## oxygen vacancy in amorphous Ga–Zn–O (Ga:Zn = 1:5), 150-atom sample no. 1, Fermi level at the conduction band minimum, against ½O2
HSE06 results
remark: a learned potential made the glass; not checked against measurements
formation energy of the most favorable site in the 0 charge state: 2.95 eV

## α-quartz silicon(IV) oxide, Si-site Cu (Cu_Si)
HSE06 results
remark: this method missed its lab check
lowest thermodynamically stable charge state: -2 e

## amorphous indium zinc oxide (1:3 In:Zn) with one O replaced by F, at an O site originally bonded to Zn at 1.95 Å, Zn at 1.98 Å, Zn at 2.01 Å, In at 2.22 Å
HSE06 results
remark: a learned potential made the glass; not checked against measurements; one site in one model
energy of the oxygen vacancy filling reaction with half a molecule of F2 (defect charge 0 unfilled and +1 filled, Fermi level at the conduction band minimum, negative if favoured): -4.44 eV
energy of the oxygen vacancy filling reaction with half a molecule of F2 (defect charge +2 unfilled and +1 filled, Fermi level at the conduction band minimum, negative if favoured): -5.38 eV

## otherwise H-terminated Si(001)-(2×1) with rebonded SB steps, reaction Si3H8(g) → Si2H5* + SiH3* (dissociative adsorption) at two neighbouring rebonded atoms at a step's foot (bare Si and bare Si), 4.73 nm² cell
transition-state theory on RPBE//r2SCAN+rVV10 results
remark: r2SCAN+rVV10 missed its lab check on barriers; a barrierless path may exist
log10(rate/s⁻¹) per free site from the gas at 1 Torr, 400 °C: -3.3
log10(rate/s⁻¹) per free site from the gas at 1 Torr, 600 °C: -2.3
log10(rate/s⁻¹) per free site from the gas at 1 Torr, 800 °C: -1.6
log10(rate/s⁻¹) per free site from the gas at 1 Torr, 1000 °C: -1.1

## Ru(0001) slab with an ordered (2×2) overlayer of O adatoms in threefold hcp positions (¼ monolayer), C atom (bonded to 3 H and Si; C-Si 1.86 Å; one of 2 alike) of intact adsorbed SiMe3(NEt2), coverage 0.99 per nm²
r2SCAN ΔSCF on r2SCAN+rVV10 geometries results
remark: not checked against measurements
initial-state part of the C 1s shift (relative to C bonded to 3 H and Si in gaseous SiMe3(NEt2), after adding the adsorbate-free surface's work function): 1.20 eV

## Zn and Hf co-doped wurtzite GaN (16.7% and 16.7% of cation sites, respectively), (0001) film at +2% biaxial strain, one quasi-random Ga32Zn8Hf8N48 cell
r2SCAN+rVV10 results
mean Born effective charge of gallium at right angles to the c axis: 2.74 e
mean Born dynamical charge of Ga along [0001] or [001] (c axis): 2.84 e
mean Born effective charge of zinc at right angles to the c axis: 1.96 e
mean Born dynamical charge of Zn along [0001] or [001] (c axis): 2.05 e
mean Born effective charge of hafnium at right angles to the c axis: 3.55 e
mean Born dynamical charge of Hf along [0001] or [001] (c axis): 4.29 e

## clean m-HfO2(-111), etch step CF3I(g) → CF3 (on 1 Hf and 1 O) + I (on 2 Hf) (CF3I breaking its C-I bond), 1.31 nm² cell
r2SCAN+rVV10 results
change in zero-point energy from the adsorbed state to the transition state: -0.03 eV
zero-point contribution to the energy of the transition state above the separated reactants: -0.01 eV
zero-point energy correction to the pre-reaction adsorption energy: 0.02 eV
zero-point contribution to the reaction energy, referenced to the separated reactants and taken to the product: 0.07 eV

## melt-quenched amorphous InGaZnO4 (quench rate 270 K/ps), O atom (bonded to 1 In, 1 Ga and 1 Zn at 1.83 to 2.17 Å), defect-free, quenched sample 1
r2SCAN with semicore states results
remark: such values missed their lab check; a learned potential made the glass
oxygen-17 quadrupolar coupling C_Q: 3.75 MHz

## reactant complex of the gas-phase abstraction Al(CH3CH(CH3)O)(CH3)2 + OH → Al(CH3C(CH3)O)(CH3)2 + H2O, doublet
ωB97M-V//ωB97X-D3(BJ) results
remark: not checked against measurements
298 K enthalpy referenced to the isolated reactants: -211.9 kJ/mol

## intermediate in the gas-phase ligand-exchange reaction Rh(CH2CHCH2)3 + Al(C2H5)3 → Rh(CH2CHCH2)2(C2H5) + Al(CH2CHCH2)(C2H5)2, singlet, with both the old and the new bonds
PBE0-D3(BJ)//ωB97X-D3(BJ) results
remark: not checked against measurements
298 K enthalpy referenced to the isolated reactants: -9.3 kJ/mol

## gas-phase reaction SF5 → SF4 + F
ωB97M-V//PBE0-D3(BJ) results
remark: not checked against measurements
BDE at 298 K: 157.7 kJ/mol
ΔGr at 298 K and 1 bar: 115 kJ/mol
ΔGr at 500 K and 1 bar: 85 kJ/mol
ΔGr at 700 K and 1 bar: 56 kJ/mol

## amorphous WO3 with 4.1 OH per nm² (a model of tungsten's native oxide), reaction O-H* + Si(nPr)(OMe)3 → O-Si(nPr)(OMe)2* + MeOH (Si(nPr)(OMe)3 = trimethoxy(propyl)silane), 1.46 nm² cell, gas at 10 Pa
transition-state theory on HSE06-D3(BJ)//r2SCAN+rVV10 results
remark: r2SCAN+rVV10 missed its lab check on sticking probabilities; a higher saddle may lie on the way; an upper limit; no saddle was found; one patch of a glass that a learned potential made
log10 of the net turnover frequency in s⁻¹ at 150 °C, neglecting competing reactions: 4.3
log10 of the net turnover frequency in s⁻¹ at 250 °C, neglecting competing reactions: 4.3
log10 of the net turnover frequency in s⁻¹ at 350 °C, neglecting competing reactions: 4.2
log10 of the net turnover frequency in s⁻¹ at 450 °C, neglecting competing reactions: 4.2